First-principles data

| Formula | Symmetry | Case | Functional | Remark | Result |
|---|---|---|---|---|---|
| LuIr3B2 | P6/mmm | (11-20) top surface, current in that plane and perpendicular to [0001], single crystal with fully diffuse surfaces | RPBE + a Boltzmann size-effect model | not checked against measurements; its bulk resistivity comes from a calculation that missed its lab check; the phonons aren't converged; the lattice has imaginary phonons at 295 K in one or more functionals | thin-film resistivity at 295 K and 5 nm thickness 144 micro-ohm cm; thin-film resistivity at 295 K and 10 nm thickness 130 micro-ohm cm; thin-film resistivity at 295 K and 20 nm thickness 122 micro-ohm cm |
| 5-layer stack of MoS2 in AbA BcB CaC AcA BaB stacking | - | stacking sequence read from the bottom up, capital letters denote anions | r2SCAN+rVV10 | - | fixed lattice constant (a = a_monolayer) 3.171 Å |
| organosilicate glass (SiCOH) with CH2 as a quarter of its bridges (modelled as Si32C16O48H32) | - | reaction Si-O + HF → Si-F + H-O of one molecule with one Si-O bond, at one 1.63 Å bond picked as typical, with the attacked Si bonded to 4 O, and the leaving O to 2 Si at an angle of 144° to the bond | r2SCAN on r2SCAN+rVV10 geometries | barely checked against measurements; the glass is a bond-switching model; probably about 0.2 eV too low, to judge by coupled cluster on molecules; the highest of 2 saddles | TS energy (relative to the isolated molecule and bare glass) 1.16 eV; activation energy E_a from the lowest-energy pre-reaction state at the bond 1.56 eV |
| gaseous MnCl | - | name: manganese monochloride | B2GP-PLYP-D3(BJ)//ωB97X-D3(BJ) | the quintet is spin-contaminated, so the true gap may differ much | electronic energy difference E(quintet) − E(septet) 0.51 eV |
| cubic Al₃Li | Pm3̄m, cubic | Al vacancy defect (VAl) | PBEsol + transition-state theory with r2SCAN vibrations | the same calculation in r2SCAN missed its lab check on diffusion in compounds; its lowest form is Li vacancy plus Li on Al's site | log10 of the defect diffusion coefficient in cm²/s at 300 °C -8.7 |
| CH₂CN/W(110) | - | - | rev-vdW-DF2 | this method missed its lab check | energy of formation from CH₄(g), NH₃(g) and H₂(g) 0.97 eV |
| amorphous multicomponent oxide with In, Ga and Zn cations in a mole ratio of 4:2:3 | - | O atom (bonded to 2 In and 1 Zn; 2.82 Å from the defect) at an O vacancy holding one H (charge +1; as H on metal; the missing O was bonded to 2 In and 2 Zn; nearest metals Zn at 1.8 Å, Zn at 1.9 Å, In at 2.0 Å, In at 2.6 Å and In at 3.7 Å) | r2SCAN meta-GGA | such values missed their lab check; a learned potential made the glass; the sign means little, as η is near 1 | ¹⁷O C_Q 5.62 MHz; EFG asymmetry parameter η 0.96 |
| N_O in amorphous In-Ga-Zn-O (In:Ga:Zn = 2:1:3) | - | first shell of the O site before the defect is introduced: Ga at 1.89 Å, In at 2.09 and 2.19 Å | r2SCAN meta-GGA | a learned potential made the glass; not checked against measurements, and a related check on crystals missed; the RPA puts such levels lower in energy; one site in one model; may include the glass's own relaxation | E_c − ε(+1/-1) 0.17 eV |
| amorphous InGaZnO₄ generated with a cooling rate of 270 K/ps | - | O atom (bonded to 2 Ga and 1 Zn; 2.80 Å from the defect) at an O vacancy (charge 0; the missing O was bonded to 1 In, 1 Ga and 2 Zn; nearest metals Zn at 1.8 Å, Ga at 1.9 Å, In at 2.0 Å, Zn at 2.5 Å and Zn at 3.7 Å) | r2SCAN meta-GGA | not checked against measurements; a learned potential made the glass; with the core hole its sign may differ | initial-state O 1s core-level shift (CLS) from the mean O binding energy in the defect-free film -0.21 eV; initial-state ΔBE(O 1s) vs. the same atom without the defect 0.28 eV |
| OH-terminated amorphous SiO₂ (4.1 OH nm⁻²) | - | reaction MoF6 → MoF5* + F* at a full inhibitor layer of (dimethylamino)trimethylsilane (bound by SiMe3(NMe2) + H* → SiC3H9* + C2H7N; 2.8 per nm²), 10 Pa gas pressure, 1.45 nm² cell | transition-state theory on HSE06-D3(BJ)//r2SCAN+rVV10 | not checked against measurements; from a constrained structure, not a true saddle; includes a rearrangement of the surface; one patch of a glass that a learned potential made; the slab has a lower form; with estimated vibrations | lg(k/s⁻¹) for the reaction starting from the adsorbed state, 400 °C 2.9 |
| two-atom system of uncharged Si and Mn in free space | - | lowest state found, E_int/V_nn, with V_nn the nuclear repulsion energy | scalar-relativistic r2SCAN | not checked against measurements | ratio of the interatomic potential to the unscreened nuclear Coulomb repulsion at 0.15 Å 0.352; ratio of the interatomic potential to the unscreened nuclear Coulomb repulsion at 0.2 Å 0.269; ratio of the interatomic potential to the unscreened nuclear Coulomb repulsion at 0.25 Å 0.215; ratio of the interatomic potential to the unscreened nuclear Coulomb repulsion at 0.3 Å 0.171; ratio of the interatomic potential to the unscreened nuclear Coulomb repulsion at 0.35 Å 0.135; ratio of the interatomic potential to the unscreened nuclear Coulomb repulsion at 0.4 Å 0.107 |
| Si-I | - | Cu substitutional (CuSi), charge -2, spin 1/2, about Cs symmetry, nucleus: Si with 4 Si at 2.36 to 2.37 Å, 3.94 Å from the atom with the most spin, mean of 2 alike | HSE06 hybrid DFT | - | Voronoi spin population of the atom 0.027 electrons; s-orbital spin population in the atom's PAW sphere 0.003 electrons; p-projected spin magnetization within the atom's PAW sphere 0.010 electrons; N_d↑ − N_d↓ in the atom's PAW sphere 0.001 electrons |
| Pca2₁ ZrO₂ with 6.25% Ge on the cation sites | - | (001) film, -3% biaxial strain, Zr₃₀Ge₂O₆₄ SQS cell, homogeneous polarization switching via the tetragonal phase | r2SCAN+rVV10 | - | mean anion travel with respect to the cation sublattice 0.561 Å; mean effective charge of an anion over its switching displacement -2.04 e |
| anatase TiO2 with 2 Y for Ti and 1 O vacancy in 8 formula units | - | lowest arrangement found, stress-free | DFT-LDA | the same calculation in r2SCAN+rVV10 missed its lab check; the anatase cell is probably only metastable; the anatase cell is partly reconstructed; these methods wrongly put other TiO2 phases below rutile | relative phase energy E − E(rutile) -77.9 meV per formula unit |
| gas-phase dissociation Si(vinyl)Cl2⁺ → Si(vinyl)Cl + Cl⁺ | - | - | ωB97M-V//ωB97X-D3(BJ) | not checked against measurements | 0 K dissociation energy 9.13 eV |
| amorphous WO3 with 4.1 OH per nm² (a model of tungsten's native oxide) | - | reaction O-H* + Mo(NtBu)2(NMe2)2 → O-Mo(NtBu)(NHtBu)(NMe2)2* (Mo(NtBu)2(NMe2)2 = bis(tert-butylimido)bis(dimethylamido)molybdenum), 1.46 nm² cell | optB88-vdW//r2SCAN+rVV10 | not checked against measurements; one patch of a glass that a learned potential made | ΔE, separated reactants → adsorbed products -2.08 eV |